Simulation summary

Q: What does r2SCAN+rVV10 give for the band of the O-C stretch of CH3 bonded to O (the 3rd highest in wavenumber of 3 such; one mode per cell) at the reacting site after the step O-H* + Hf(OMe)4 → O-Hf(OMe)3* + MeOH on (101)-oriented alpha-cristobalite SiO2 with 4.9 Q3 Si-OH surface sites per nm² (1.6 nm² cell) (remark: such values missed their lab check in r2SCAN+rVV10; the product may have lower forms)?
A: The harmonic wavenumber is 1062 cm-1 and the harmonic wavenumber with D in place of H is 1046 cm-1.